Task: estimate the r²SCAN+rVV10 with HSE06 band edges result for the ZrC(100)/ML α-In2Se3 (octahedral In down) junction (remark: this method failed a lab check: a barrier's change between two contacts, against spectra).
Answer: electron injection barrier -0.522 eV and hole injection barrier 2.06 eV

Task: estimate the r²SCAN+rVV10 with HSE06 band edges result for the Al(100) [Fm-3m]/BeO2H2(001) [P2_12_12_1] contact (remark: this method failed a lab check: a barrier's change between two metals on one substrate).
Answer: electron injection barrier 1.64 eV and hole injection barrier 5.96 eV

Task: estimate the r²SCAN+rVV10 with HSE06 band edges result for the Mo(110)/InTaO4(010) interface.
Answer: electron injection barrier 1.07 eV

Task: estimate the r²SCAN+rVV10 with HSE06 band edges result for the Ta4AlC3(0001) [P6_3/mmc]/CaGeN2(101) [I-42d] contact (remark: this method failed a lab check: a barrier's change between two metals on one substrate).
Answer: electron injection barrier 1.50 eV and hole injection barrier 2.51 eV

Task: estimate the r²SCAN+rVV10 with HSE06 band edges result for the Nb3Sn(100) [Pm-3n]/CsPbF3(100) [Pm-3m] contact (remark: this method failed a lab check: a barrier's change between two metals on one substrate).
Answer: electron injection barrier 1.63 eV and hole injection barrier 1.13 eV

Task: estimate the r²SCAN+rVV10 with HSE06 band edges result for the Au(100) [Fm-3m]/Ag2ZnSnS4(001) [I-42m] contact (remark: this method failed a lab check: a barrier's change between two metals on one substrate).
Answer: electron injection barrier 0.451 eV and hole injection barrier 0.873 eV

Q: What does r²SCAN+rVV10 with HSE06 band edges give for the Zr(10-11) [P6_3/mmc]/Ba3V2O8(01-12) [R-3m] contact, coincidence cell 3 (remark: this method failed a lab check: a barrier's change between two metals on one substrate)?
A: The electron injection barrier is 0.722 eV and the hole injection barrier is 4.62 eV.

Task: estimate the r²SCAN+rVV10 with HSE06 band edges result for the Pd(111) [Fm-3m]/YVO4(100) [I4_1/amd] contact (remark: this method failed a lab check: a barrier's change between two metals on one substrate).
Answer: electron injection barrier 0.776 eV and hole injection barrier 3.68 eV

Q: What does r²SCAN+rVV10 with HSE06 band edges give for Ag(001) on ZnF2(110) (rutile structure)?
A: The electron injection barrier is 0.979 eV.

Task: estimate the r²SCAN+rVV10 with HSE06 band edges result for the Bi(0001)/BaSO4(001) interface.
Answer: electron injection barrier 4.26 eV

Q: What does r²SCAN+rVV10 with HSE06 band edges give for the TaAs(101) [I4_1md]/BaTe2(101) [I4/mcm] contact, coincidence cell 4 (remark: this method failed a lab check: a barrier's change between two metals on one substrate)?
A: The electron injection barrier is 0.909 eV and the hole injection barrier is 0.171 eV.

Q: What does r²SCAN+rVV10 with HSE06 band edges give for the Co(100) [Fm-3m]/AlGaN2(010) [Pmc2_1] [wurtzite (10-10)] contact (remark: this method failed a lab check: a barrier's change between two metals on one substrate)?
A: The electron injection barrier is 2.07 eV and the hole injection barrier is 2.32 eV.

Q: What does r²SCAN+rVV10 with HSE06 band edges give for the Au(111)/Li3PO4(110) interface?
A: The electron injection barrier is 5.60 eV.

Q: What does r²SCAN+rVV10 with HSE06 band edges give for the IrGe4(0001) [P3_121]/BaSiO3(001) [P2_12_12_1] contact (remark: this method failed a lab check: a barrier's change between two metals on one substrate)?
A: The electron injection barrier is 2.21 eV and the hole injection barrier is 4.25 eV.

Q: What does r²SCAN+rVV10 with HSE06 band edges give for the Ir(100) [Fm-3m]/SrBi2Ta2O9(100) [Cmc2_1] contact (remark: this method failed a lab check: a barrier's change between two metals on one substrate)?
A: The electron injection barrier is 0.922 eV and the hole injection barrier is 2.81 eV.

Q: What does r²SCAN+rVV10 with HSE06 band edges give for the Ta(110) [Im-3m]/ZrO2(101) [P4_2/nmc] contact, coincidence cell 2 (remark: this method failed a lab check: a barrier's change between two metals on one substrate)?
A: The electron injection barrier is 1.44 eV and the hole injection barrier is 4.25 eV.

Task: estimate the r²SCAN+rVV10 with HSE06 band edges result for the MoP(10-10) [P-6m2]/BaTe(100) [Fm-3m] contact (remark: this method failed a lab check: a barrier's change between two metals on one substrate).
Answer: electron injection barrier 1.17 eV and hole injection barrier 0.877 eV

Q: What does r²SCAN+rVV10 with HSE06 band edges give for the Al(100) [Fm-3m]/InGaSb2(001) [P-4m2] [zincblende (100)] contact (remark: this method failed a lab check: a barrier's change between two metals on one substrate)?
A: The electron injection barrier is 0.0335 eV and the hole injection barrier is 0.0790 eV.

Task: estimate the r²SCAN+rVV10 with HSE06 band edges result for Fm-3m Al(100) on Pnnm RuSb2(010), fit 4 (remark: this method failed a lab check: a barrier's change between two metals on one substrate).
Answer: electron injection barrier -0.105 eV and hole injection barrier 0.627 eV

Q: What does r²SCAN+rVV10 with HSE06 band edges give for the TaN(10-10) [P-62m]/Ca3VN3(010) [Cmcm] contact (remark: this method failed a lab check: a barrier's change between two metals on one substrate)?
A: The electron injection barrier is 0.461 eV and the hole injection barrier is 1.45 eV.

Task: estimate the r²SCAN+rVV10 with HSE06 band edges result for the Co(111) [Fm-3m]/HgCdTe2(100) [P-4m2] [zincblende (110)] contact (remark: this method failed a lab check: a barrier's change between two metals on one substrate).
Answer: electron injection barrier -0.462 eV and hole injection barrier 0.895 eV

Task: estimate the r²SCAN+rVV10 with HSE06 band edges result for the AuSn(10-10) [P6_3/mmc]/BaSrTi2O6(110) [I4mm] [perovskite (100)] contact (remark: this method failed a lab check: a barrier's change between two metals on one substrate).
Answer: electron injection barrier 0.152 eV and hole injection barrier 3.15 eV

Q: What does r²SCAN+rVV10 with HSE06 band edges give for the Nb3Au(110) [Pm-3n]/ScNiBi(110) [F-43m] contact (remark: this method failed a lab check: a barrier's change between two metals on one substrate)?
A: The electron injection barrier is 0.253 eV and the hole injection barrier is -0.0485 eV.

Q: What does r²SCAN+rVV10 with HSE06 band edges give for the Pd(111) [Fm-3m]/Ta3N5(001) [Cmcm] contact (remark: this method failed a lab check: a barrier's change between two metals on one substrate)?
A: The electron injection barrier is 0.731 eV and the hole injection barrier is 1.50 eV.